First-principles data

Compound & Case & Theory & Remark & Eel(reactant complex) − Eel(separated reactants) [kJ mol⁻¹] & Electronic energy of the first transition state (Si-O bond formation) relative to the separated reactants [kJ mol⁻¹] & Electronic energy change on forming the intermediate adduct from the isolated reactants [kJ mol⁻¹] & E_elec(TS2, Si–O breaking and H transfer) − E_elec(separated reactants) [kJ mol⁻¹] & Electronic energy of the post-reaction complex with respect to the separated reactants [kJ mol⁻¹] \\
\hline
OH⁻ attack on Si(OCH3)2(CH2CH2CH3)-OCH3 in aqueous solution with Si–O bond cleavage & 3 additional explicit water molecules, 1 M etchant, associative mechanism & ωB97M-V/SMD//B3LYP-D4 & this method missed its lab check & -33.5 & 5.0 & -47.8 & -19.3 & -80.2 \\